| compound | symmetry | method | enthalpy of formation [eV atom⁻¹] |
|---|---|---|---|
| tetragonal TiGa₂Al₃ | P4̄m2, tetragonal | r2SCAN | -0.24 |